Crystal  System  Functional  Remark  Result
amorphous oxide of Ga and Zn in the atomic ratio 1:5  12 Ga atoms, defect-free, melt-quenched sample 4  LAK on r2SCAN geometries  such values missed their lab check; a learned potential made the glass  all-site mean magnitude of C_Q (eQV_zz/h) for ⁷¹Ga 15.1 MHz
amorphous oxide of Ga and Zn in the atomic ratio 5:1  60 Ga atoms, defect-free, melt-quenched sample 3  LAK on r2SCAN geometries  such values missed their lab check; a learned potential made the glass  all-site mean magnitude of C_Q (eQV_zz/h) for ⁷¹Ga 17.8 MHz; mean absolute ⁷¹Ga quadrupolar coupling constant C_Q over the 38 sites coordinated by 4 O atoms 18.5 MHz; mean absolute ⁷¹Ga quadrupolar coupling constant C_Q over the 20 sites coordinated by 5 O atoms 17.1 MHz
amorphous In-Ga-Zn-O (In:Ga:Zn = 3:2:1)  24 Ga atoms, defect-free, melt-quenched sample 3  LAK on r2SCAN geometries  such values missed their lab check; a learned potential made the glass  all-site mean magnitude of C_Q (eQV_zz/h) for ⁷¹Ga 16.5 MHz; mean absolute ⁷¹Ga quadrupolar coupling constant C_Q over the 14 sites coordinated by 4 O atoms 17.0 MHz; mean absolute ⁷¹Ga quadrupolar coupling constant C_Q over the 10 sites coordinated by 5 O atoms 15.7 MHz
amorphous In-Ga-Zn-O (In:Ga:Zn = 2:1:3)  12 Ga atoms, defect-free, melt-quenched sample 7  LAK on r2SCAN geometries  such values missed their lab check; a learned potential made the glass  all-site mean magnitude of C_Q (eQV_zz/h) for ⁷¹Ga 16.1 MHz; mean absolute ⁷¹Ga quadrupolar coupling constant C_Q over the 11 sites coordinated by 4 O atoms 15.7 MHz